DFT results

La2GaSn (Amm2), on the lattice of Sr2GaSn by MS-PBEl -> D(E) averaged from about 0.2 eV below to about 0.2 eV above EF 1.009 states/eV per atom, average electron speed at the Fermi level 2.412 10⁵ m/s
orthorhombic FeGa (Cmcm) by HSE06 (remark: not the ground state) -> D(E) averaged from about 0.2 eV below to about 0.2 eV above EF 0.238 states/eV per atom, spin polarisation of the electronic states near the Fermi level -16.49 %, maximum site-projected spin moment 2.944 μB
D019 Ni3Sn by PBEsol -> D(E) averaged from about 0.2 eV below to about 0.2 eV above EF 0.586 states/eV per atom
tetragonal TiLi (P4/nmm) by rMS-RPBEl (remark: doubtful) -> D(E) averaged from about 0.2 eV below to about 0.2 eV above EF 0.857 states/eV per atom, average electron speed at the Fermi level 2.593 10⁵ m/s
orthorhombic AgGeNO (Pmmn) by HSE06 (remark: doubtful: it relaxed to a cell whose proportions differ from the given one's by over 8%) -> D(E) averaged from about 0.2 eV below to about 0.2 eV above EF 0.034 states/eV per atom, G_VRH 51.84 GPa, Young's modulus E in the Hill approximation 135.2 GPa, Voigt-Reuss-Hill Poisson ratio ν_VRH 0.304, speed of sound (longitudinal, polycrystalline) 4.924 km/s, transverse sound velocity vt of the polycrystalline aggregate 2.615 km/s
trigonal Zr2Se (P-3m1), same cell size and shape as Zr2S by HSE06 -> D(E) averaged from about 0.2 eV below to about 0.2 eV above EF 0.245 states/eV per atom, average electron speed at the Fermi level 4.125 10⁵ m/s
monoclinic Zr5W (C2/m) by BEEF-vdW -> D(E) averaged from about 0.2 eV below to about 0.2 eV above EF 1.380 states/eV per atom
orthorhombic HfZr2N (Immm) by rev-vdW-DF2 -> D(E) averaged from about 0.2 eV below to about 0.2 eV above EF 0.571 states/eV per atom, average electron speed at the Fermi level 3.707 10⁵ m/s
MnAlTe (F-43m) by TM (remark: not the ground state) -> D(E) averaged from about 0.2 eV below to about 0.2 eV above EF 0.944 states/eV per atom, average electron speed at the Fermi level 3.488 10⁵ m/s, spin polarisation of the electronic states near the Fermi level -55.27 %, maximum site-projected spin moment 3.671 μB
VMo2CrO6 (R3), at 2 GPa by r2SCAN+rVV10 -> D(E) averaged from about 0.2 eV below to about 0.2 eV above EF 0.431 states/eV per atom
Rh3Zn2In (P4/mmm) by r2SCAN+D3(BJ) -> D(E) averaged from about 0.2 eV below to about 0.2 eV above EF 0.366 states/eV per atom
Mo3S4Se2 (P3m1) by LDA -> D(E) averaged from about 0.2 eV below to about 0.2 eV above EF 0.448 states/eV per atom
cubic MoP (Fm-3m) by PBEsol -> D(E) averaged from about 0.2 eV below to about 0.2 eV above EF 1.210 states/eV per atom, average electron speed at the Fermi level 3.892 10⁵ m/s, E − E(WC-type) 702.0 meV/atom
ScNiCoIn (F-43m), on the lattice of ScIrCoIn by PBEsol -> D(E) averaged from about 0.2 eV below to about 0.2 eV above EF 0.581 states/eV per atom, average electron speed at the Fermi level 3.787 10⁵ m/s, spin polarisation of the electronic states near the Fermi level 1.05 %, maximum site-projected spin moment 0.851 μB
tetragonal Hf2MoIn (P4/mmm), at p = 6 GPa by SCAN -> D(E) averaged from about 0.2 eV below to about 0.2 eV above EF 0.485 states/eV per atom, average electron speed at the Fermi level 4.639 10⁵ m/s
tetragonal V2Al3 (P4/m) by MS-B86bl -> D(E) averaged from about 0.2 eV below to about 0.2 eV above EF 0.638 states/eV per atom
tetragonal LaMo2Ga2C (P4/mmm), same cell size and shape as LaMo2Si2C by vdW-DF3-opt2 -> D(E) averaged from about 0.2 eV below to about 0.2 eV above EF 0.556 states/eV per atom
NiAgTe (P4/nmm), on the lattice of NiCuTe by r²SCAN -> D(E) averaged from about 0.2 eV below to about 0.2 eV above EF 0.403 states/eV per atom, orientationally averaged unscreened plasma frequency 4.929 eV, intraband plasma energy for polarisation parallel to the basal plane 5.252 eV, c-axis Drude plasma frequency 4.212 eV, orientation-averaged ρλ product 12.55 10⁻¹⁶ Ω m², resistivity–mean free path product in the basal plane 11.13 10⁻¹⁶ Ω m²
tetragonal Pd8Ga (I4/mmm) by LDA -> D(E) averaged from about 0.2 eV below to about 0.2 eV above EF 1.136 states/eV per atom
trigonal ordered In0.5Al0.5P0.25Sb0.75 (P3m1), same cell size and shape as In2Al2PAs3 by r²SCAN -> D(E) averaged from about 0.2 eV below to about 0.2 eV above EF 0.093 states/eV per atom
orthorhombic ordered Sn0.5Ge0.25Si0.25 (Pmm2), biaxially strained by -0.75% in the (001) plane by r²SCAN -> D(E) averaged from about 0.2 eV below to about 0.2 eV above EF 0.034 states/eV per atom, energy relative to the unstrained structure 1.006 meV/atom, mean in-plane stress σ∥ (positive = tensile) -0.780 GPa
orthorhombic Mn2PtB2 (Cmmm) by LDA -> D(E) averaged from about 0.2 eV below to about 0.2 eV above EF 0.785 states/eV per atom, spin polarisation of the electronic states near the Fermi level -26.97 %, maximum site-projected spin moment 2.370 μB
TiTaAl4 (Amm2) by WC -> D(E) averaged from about 0.2 eV below to about 0.2 eV above EF 0.427 states/eV per atom
orthorhombic FeMn3B2 (Fmm2), +2% biaxial strain in (001), no Poisson relaxation by r²SCAN -> D(E) averaged from about 0.2 eV below to about 0.2 eV above EF 1.084 states/eV per atom, energy relative to the unstrained structure 15.63 meV/atom, mean in-plane stress σ∥ (positive = tensile) 13.67 GPa